Computed values

Compound & Space group & Theory & Result \\
\hline
NiAs-type niobium monosulfide & - & r2SCAN+rVV10 & ΔEf -1.1 eV per atom \\
Mg4TiN4 & P-1 & HSE06 & ΔEf -1.0 eV per atom \\
ordered CdSe0.5S0.5 & I-42d & r²SCAN & ΔEf -0.8 eV per atom \\
titanium nitride fluoride (TiNF) & Pmmn & vdW-DF-cx & magnetic moment 0.0 μB/atom \\